DFT results

PBEsol gives GeTe in R3m, rhombohedral (polar rhombohedral structure, in tension along [10-11], other stresses relaxed) (remark: the same calculation in r2SCAN missed its lab check; the functionals may not fail in the same way) an ideal tensile strength σ_ideal at the first Cauchy stress maximum of 3.37 GPa.
RPBE//rev-vdW-DF2 gives SiH3SiH2 adsorbed on Mo(110) precovered with 5.3 I per nm² (1.12 nm² cell) (remark: the same calculation in rev-vdW-DF2 missed its lab check on clean surfaces; the layer rearranges into a higher form than its reference, and a lower one may exist; an adsorbate has partly split; an adsorbed state may be short-lived) an E_f (vs. SiH4(g), H2(g)) of -0.25 eV and an E_ads − E_ads(clean surface), positive if weaker of 1.34 eV.
r²SCAN predicts that wurtzite AlN with Mg on 16.7% of the cation sites and Zr on 16.7% of the cation sites ((0001) film at +3% biaxial strain, one quasi-random Al32Mg8Zr8N48 cell, lowest unconstrained path found for polarization reversal in 48 formula units) (remark: not checked against measurements) has a ΔE_sw (switching barrier) of 44.5 meV per formula unit.
PBE0-D3(BJ) on r2SCAN+rVV10 geometries predicts that the reaction Hf-O + H2 → Hf-H + H-O of one molecule with one Hf-O bond in a-La2Hf2O7 (at one 1.98 Å bond picked for a low transition state, with the attacked Hf bonded to 6 O, and the leaving O to 1 Hf and 2 La at angles of 106° and 128° to the bond) (remark: barely checked against measurements; a learned potential made the glass; other bonds change too; probably about 0.2 eV too low, to judge by coupled cluster on molecules; the search is unsure in glasses with a metal; the attacked bond doesn't fully break; the energy may include a settling of the glass) has a relative TS energy ΔE_TS (w.r.t. the gas-phase reactant and guest-free glass) of 0.68 eV.
DD-PBE0 on HSE06 geometries gives the Ag_Si defect in beta-Si3N4 in P6_3/m, hexagonal (charge +1, spin 2, about Cs symmetry, nucleus: Ag with 4 N at 2.02 to 2.05 Å, part of the defect, 2.03 Å from the atom with the most spin) (remark: transition-metal guests' couplings missed their lab check; the ground state is unsure; the orbital term is left out, and may be large) a b(¹⁰⁷Ag) (A∥ = a + 2b) of -1.72 MHz.
ωB97M-V/SMD//B3LYP-D4 gives the aqueous acid hydrolysis with H3O⁺ of the Al–O bond of Al(OH)2(H2O)–OSi(OH)3 (cluster model of Al silicate) (3 further explicit waters, etchant at 1 mol/L, hydrolysis) (remark: this method missed its lab check; the metal has fewer neighbors than in many solids, so may react far more easily than its film; the metal may hold too few waters; ωB97M-V's barriers on metals are below measured ones; forms with a further bridge, which can be much lower, were left out) a Gibbs free energy barrier at 25 °C (largest rise from the reactants or any preceding minimum) of 47.9 kJ/mol and a base-10 logarithm of the per-bond Eyring rate in s⁻¹ at 25 °C and an etchant concentration of 1 mol L⁻¹ of 4.4.
HSE06 predicts that the N_O–v_Al pair in theta-Al2O3 in C2/m, monoclinic (charge 0, spin 1, on the Al site with 4 O at a mean 1.77 Å and the O site with 3 Al at a mean 1.83 Å, about Cs symmetry, nucleus: O with 3 Al at 1.76 to 1.89 Å, 2.35 Å from the atom with the most spin, mean of 2 alike) has a PAW-sphere p spin population of the atom of 0.045 electrons.
PBEsol gives the open [11-2] step on the (111) surface of Ni in Fm-3m, cubic (unreconstructed, one layer high, from the vicinal (354) surface with terraces 9.8 Å wide, for the Ni atom with 11 neighbours within 2.94 Å) an atomic shift from the bulk-truncated position perpendicular to the vicinal plane (positive toward the vacuum) of 0.03 Å, a mean signed deviation of bond lengths from their bulk values of -0.2 %, an ε_d − E_F (occupied states only) of -2.01 eV and a local magnetic moment of 0.64 Bohr magnetons.
rev-vdW-DF2//r2SCAN+rVV10 predicts that the etch step *Zn + *OH + HBr(g) → *Zn-Br + H2O(g) (HBr turning OH into H2O; once the site has reacted with 1 HBr) on pristine wurtzite ZnO(10-10) (1.34 nm² cell) (remark: not checked against measurements) has an overall reaction energy (isolated reactants to isolated products) of -0.35 eV.
r2SCAN+rVV10 on rescaled r2SCAN geometries gives interstitial F in W2C in P-31m (under 1 bar of F2, if no compound forms) (remark: not checked against measurements) a log₁₀ c_eq (dissolved F atoms per host atom, T = 100 °C) of -2.3, a log₁₀ c_eq (dissolved F atoms per host atom, T = 400 °C) of -3.2 and a log₁₀ c_eq (dissolved F atoms per host atom, T = 800 °C) of -3.5.
ωB97M-V/SMD//B3LYP-D4 gives the aqueous oxidation of the Si-H bond of Si(OSiH3)(SiH3)2-H (a cluster model of silicon's native oxide) by peracetic acid with HF (3 further explicit waters, etchant at 1 mol/L, its parts already together, multistep oxidation) (remark: this method missed its lab check; the change with temperature is unreliable) a Gibbs free energy barrier at 80 °C (largest rise from the reactants or any preceding minimum) of 121.1 kJ/mol and a log10 of the pseudo-first-order Eyring rate constant per bond in s⁻¹ at 80 °C and 1 mol/L preassociated etchant of -5.1.
r²SCAN predicts that a Ga atom (with a share of the trapped electrons; neighbours O at 1.89, 1.90 and 1.97 Å; nearest metal Zn at 2.56 Å; 1.52 Å from the defect) at an O vacancy (charge 0; the missing O was bonded to 1 Ga and 2 Zn; nearest metals Ga at 1.5 Å, Zn at 1.8 Å, Zn at 2.1 Å, Ga at 2.8 Å and Ga at 3.3 Å) in amorphous GaZnO_x (Ga/Zn = 1/1) (remark: not checked against measurements; a learned potential made the glass; with the core hole its sign may differ) has a Ga 1s XPS binding energy shift (initial-state approximation) referenced to the mean of all Ga sites in the defect-free film of 0.24 eV and a ΔE_B(Ga 1s, initial state) with respect to the same site in the defect-free cell of 0.28 eV.
RPBE on r2SCAN geometries gives the Fe_Ti defect in TiSi2 in Cmcm, orthorhombic (remark: not checked against measurements) a dissolution energy of Fe with elemental bulk Fe and Ti as reference states of 2.34 eV.
RPBE on r2SCAN geometries gives Au solute in V2N in P-31m, trigonal (rich limits set by the pure elements or spontaneous vacancies, ignoring other compounds) (remark: the same calculation in r2SCAN missed its lab check; this route is in doubt) an activation energy for V-vacancy-mediated diffusion at equilibrium under V-rich conditions, referenced to the most stable site of 4.52 eV and an activation energy for V-vacancy-mediated diffusion at equilibrium under N-rich conditions, referenced to the most stable site of 3.24 eV.
HISS gives a V_As centre in the near-interface region of Al2O3 on cation-terminated In0.5Ga0.5As(001) (4.9 Å into the In0.5Ga0.5As from interface 1, the upper cation-terminated (001) face of In0.5Ga0.5As against Al2O3, at a site bonded to 2 Ga + 2 In) (remark: one site in one model; the defect moves or rebonds away from this site; includes a wider rearrangement of the stack; the same calculation in HSE06 missed its lab check) a U_eff = E(q+1) + E(q−1) − 2E(q) at q = -2 of -0.15 eV.
rev-vdW-DF2 gives the band of the O-H stretch of weakly hydrogen-bonded OH bonded to two Zn (one mode per cell) at the reacting site before the step O-SiH3* + H2O → O-SiH2(OH)* + H2 (earlier: SiH3(NiPr2) binds at O-H and loses NiPr2 as HNiPr2) on amorphous InGaZnO4 with 6.9 OH per nm² (1.2 nm² cell) (remark: such values missed their lab check in r2SCAN+rVV10; one small patch, and a learned potential made the glass) a harmonic frequency of 3495 cm-1.
HSE06 gives the Os_Hf defect in monoclinic HfO2 (charge 0, spin 1, about C1 symmetry, nucleus: Os with 6 O at 1.94 to 2.17 Å, part of the defect and with the most spin) (remark: transition-metal guests' couplings missed their lab check; the orbital term is left out, and may be large; the isotropic part lacks core polarization; in a test radical the isotropic part was over 25% off the all-electron value) a dipolar hyperfine coupling constant T of ¹⁸⁹Os (A_∥ = A_iso + 2T) of -43.4 MHz.
rev-vdW-DF2//r2SCAN+rVV10 gives RuO4 adsorbed on Ge(100)-(2×1) with one OH and one H per dimer, all OH on the same side of the row (coverage 0.78 per nm², intact) (remark: not checked against measurements; the gap nearly closes, so it's sensitive to the cell and method; at best metastable, as a reacted form is lower in r2SCAN+rVV10) an adsorption energy E_ads (negative = exothermic) of -0.71 eV.
r2SCAN with a full core hole predicts that an O atom (neighbours Ga at 1.81 Å (which has 4 O), Zn at 1.92 Å (4 O), Zn at 1.97 Å (4 O)) in amorphous In-Ga-Zn oxide (In:Ga:Zn = 1:3:6) (defect-free, quenched sample 8, 1 eV broadening, energy scale calibrated to ZnO's measured peak) (remark: such values missed their lab check; a learned potential made the glass) has an O K-edge XANES onset energy at σ = 0.25 Mb of 532.35 eV, a spectral centroid E_c of the oxygen K-edge absorption in the range 528 to 548 eV of 538.63 eV, an energy of the 1st of 4 peaks in the oxygen K-edge X-ray absorption spectrum of 534.5 eV, an O K-edge NEXAFS peak energy (2nd peak out of 4) of 537.0 eV, an O K-edge XANES peak position (peak 3 of 4) of 541.2 eV and an O K-edge XAS peak position (4th of 4 peaks) of 546.5 eV.
r2SCAN ΔSCF predicts that the nearest metal to an H on metal at an O vacancy holding one H (charge -1; with two electrons trapped on metals) in amorphous In-Ga-Zn oxide (In:Ga:Zn = 3:1:2) (remark: not checked against measurements; a learned potential made the glass; without the cell's charged background, about 0.2 eV higher per unit of positive charge; most sites may ionize in a larger cell; some sites aren't minima in HSE06; some sites include a lasting rearrangement of the glass; most sites are probably less stable than at charge +1) has an average In 3d binding energy shift for 7 sites occupied by In, with respect to the In average in the defect-free film of -0.03 eV, a lower end of the range of In 3d binding-energy shifts ΔE_b at 7 In sites (zero at the In mean of the film without defects) of -0.20 eV, a highest In 3d core-level shift among 7 In sites, relative to the mean In 3d binding energy of the defect-free film of 0.19 eV, an In 3d core-level binding energy shift relative to the In average in the defect-free film, averaged over the 4 sites bonded to 4 O and 1 H of -0.04 eV and an In 3d core-level binding energy shift relative to the In average in the defect-free film, averaged over the 3 sites bonded to 5 O and 1 H of -0.03 eV.
PBEsol on HSE06 geometries predicts that the Hf_Zr–Mg_Zr pair in baddeleyite (ZrO2) (charge -1, spin 1/2, about C1 symmetry, nucleus: Mg with 6 O at 2.02 to 2.24 Å, part of the defect, 2.18 Å from the atom with the most spin) (remark: this charge is never the stable one) has a ²⁵Mg NQCC of 4.05 MHz and a spin density integrated over the atom's Voronoi cell of -0.003 electrons.
PBEsol on HSE06 geometries gives the Ni_Si defect in β-SiC (3C polytype, charge 0, spin 1, about Cs symmetry, nucleus: C with 3 Si at 1.88 to 1.90 Å and 1 Ni at 1.96 Å, 1.96 Å from the atom with the most spin) a ¹³C isotropic hyperfine parameter a_iso of 0.03 MHz, a ¹³C anisotropic hyperfine parameter b (A∥ = a + 2b) of -1.46 MHz and a spin density integrated over the atom's Voronoi cell of 0.044 electrons.
HISS gives C-on-Hf substitutional defect near the amorphous HfO2/amorphous SiO2 heterointerface (0.1 Å into the amorphous SiO2 from interface 2, at a site bonded to 7 O) (remark: one site in one model; a metastable level in HSE06; includes a wider rearrangement of the stack; not converged with the cell's size; the same calculation in HSE06 missed its lab check) an ε(+1/0) − E_VBM, a-HfO2 of 1.08 eV, an ε(0/-1) − E_VBM, a-HfO2 of 5.27 eV, an ε(-1/-2) − E_VBM, a-HfO2 of 3.32 eV, an ε(-2/-3) − E_VBM, a-HfO2 of 5.93 eV and an ε(-3/-4) − E_VBM, a-HfO2 of 4.86 eV.
LAK on r2SCAN geometries predicts that Pmc21 MgZnO2 doped with 2.6×10^21 cm^-3 Nb on Zn sites (12.5% substitution) (ordered alloy, periodic array of neutral dopants, at the undoped r2SCAN lattice, site symmetry m, no spin-orbit coupling) (remark: not checked against measurements; the host is distorted throughout the cell; another form is close in energy, and other methods may prefer it) has a calculated mean energy of the in-gap dopant band (minority spin, VBM = 0) of 2.79 eV, a calculated E_min − E_V for the minority-spin impurity band in the band gap of 2.21 eV, a calculated upper edge of the minority-spin impurity band in the gap, measured from the valence band maximum of 2.99 eV, a filling fraction of the minority-spin dopant-induced band in the bandgap of 100 %, a dopant (Nb) contribution to the spin-minority defect band in the gap of 3 % and a contribution from the neighbours of Nb to the impurity band in the band gap (minority spin) of 2 %.